| Crystal | System | Functional | Remark | Result |
|---|---|---|---|---|
| amorphous In-Zn-O with In:Zn = 1:3 | Zn atom (bonded to 4 O; 2.33 Å from the defect) at interstitial H (charge +1; as a hydroxyl; nearest metals Zn at 2.3 Å, In at 2.7 Å, Zn at 2.7 Å, Zn at 2.8 Å and In at 2.8 Å) | HSE06 on r2SCAN geometries | such values missed their lab check; a learned potential made the glass | ⁶⁷Zn quadrupolar coupling constant C_Q 27.9 MHz |
| NO adsorbed on hydroxylated monoclinic HfO2(-111), with 2.3 terminal OH and 2.3 bridging OH per nm² | coverage 0.76 per nm², intact | r2SCAN+rVV10 | not checked against measurements | adsorption energy (negative if bound) -0.58 eV |
| the reaction cyclo[C(CHCH2)CHCHCHCH]* → cyclo[C(CHCH)CHCHCHCH]* + H* on Ni(111) | - | optB88-vdW//rev-vdW-DF2 | the same calculation in rev-vdW-DF2 missed its lab check | activation barrier relative to the adsorbed reactant 0.68 eV |
| non-crystalline RuO2 skin on Ru(0001) carrying 3.8 OH groups per nm² (native oxide of ruthenium, modelled) | RuO4 adsorbed, 1.57 nm² cell, gas at 10 Pa | transition-state theory on rev-vdW-DF2//r2SCAN+rVV10 | not checked against measurements; a structure isn't fully relaxed; includes a rearrangement of the surface; its electronic state is in doubt; one patch of a glass that a learned potential made | common logarithm of the fraction of sites occupied by the intact molecule at equilibrium at 250 °C, disregarding reactions 0.0 |
| electron-impact cracking of SiH3(NH2) gas to SiH3⁺ + NH2 + 2e⁻ | - | ωB97M-V//ωB97X-D3(BJ) | not checked against measurements | thermochemical threshold at 0 K 12.37 eV |
| amorphous In-Zn oxide (In:Zn = 1:2) | 48 Zn atoms, defect-free, quenched sample 1 | r²SCAN | not checked against measurements; a learned potential made the glass | site-averaged Zn 1s binding energy shift ΔEB neglecting final-state effects for the 39 atoms with a first coordination shell of 4 O, relative to the overall Zn average 0.03 eV; site-averaged Zn 1s binding energy shift ΔEB neglecting final-state effects for the 8 atoms with a first coordination shell of 5 O, relative to the overall Zn average -0.19 eV |
| fragmentation of adsorbed CoH(PF3)2 into CoH(PF3) and PF3 adspecies on Si-terminated CoSi2(111) | - | harmonic transition-state theory on optB88-vdW//rev-vdW-DF2 | the same calculation in rev-vdW-DF2 missed its lab check on barriers | log10(kf/s⁻¹) at 200 °C 5.5; log10(kf/s⁻¹) at 300 °C 6.7; log10(kf/s⁻¹) at 400 °C 7.5; log10 of the backward rate constant in site⁻¹ s⁻¹ at 300 °C and unit coverages -0.4 |
| reduced-density amorphous InGaZnO4 (ρ = 5.24 g cm⁻³) | O atom (neighbours Zn at 1.95 Å (which has 4 O), Zn at 1.96 Å (3 O), Zn at 2.05 Å (3 O), In at 2.13 Å (5 O); 3.35 Å from the defect) at an O vacancy (charge 0; the missing O was bonded to 1 In and 2 Zn; nearest metals Zn at 1.6 Å, In at 1.8 Å, Zn at 2.1 Å, Zn at 3.8 Å and In at 4.0 Å) | HSE06 ΔSCF on r2SCAN geometries | not checked against measurements; a learned potential made the glass | O 1s core-level binding energy shift relative to the O average in the defect-free film 0.12 eV |
| amorphous InGaZnO_x (In/Ga/Zn molar ratio 5/1/3) | O atom (bonded to 3 In and 1 Zn; 2.88 Å from the defect) at interstitial H (charge +1; as a hydroxyl; nearest metals In at 2.5 Å, In at 2.6 Å, In at 2.7 Å, In at 2.7 Å and In at 3.0 Å) | r²SCAN | such values missed their lab check; a learned potential made the glass | electric quadrupole coupling constant C_Q of the O-17 nucleus -2.55 MHz; electric field gradient asymmetry parameter 0.36 |
| the gas-phase dissociative electron attachment e⁻ + Mg(NH2)(NEt2) → Mg(NH2)⁻ + NEt2 | - | B2GP-PLYP-D3(BJ)//ωB97X-D3(BJ) | not checked against measurements | thermochemical threshold at 0 K 2.09 eV |
| thermally activated (plasma-free) ALD of WSi2 on tetragonal WSi2(112) with Si termination, exposures in the order W(C6H6)2, SiH4, H2 | doses: 10 Pa for 2 s then 100 Pa for 10 s then 100 Pa for 10 s, with 5 s purges | a mean-field microkinetic model on rev-vdW-DF2 (worse than guessing on published processes) | this model missed its lab check; the model has no sink for the precursor's carbon, so any that stays limits growth; saturation is unsure, as dense layers rebuild the surface; no growth of WSi2, with solid SiC favoured; that may be false, as this functional puts deposition too far uphill; not yet steady; the lack of growth may be false, as a ligand can't leave in the model | net Si growth per cycle at 200 °C 0.00 atoms/nm²; net W growth per cycle at 200 °C 0.00 atoms/nm² |
| Si(100)-(2×1) with two Cl per dimer, one on each dimer atom | reaction Cl* + PH3 → PH2* + HCl, 1.18 nm² cell, gas at 10 Pa | transition-state theory on optB88-vdW//r2SCAN+rVV10 | r2SCAN+rVV10 missed its lab check on sticking probabilities | Arrhenius Ea of the reaction from the adsorbed state at 250 °C 0.93 eV; decadic logarithm of the rate coefficient in s⁻¹ for reaction out of the adsorbed state at 250 °C 1.1; lg(k_rev/s⁻¹), T = 250 °C 12.1; log10 of the probability of reaction per gas-surface collision at 250 °C -11.4 |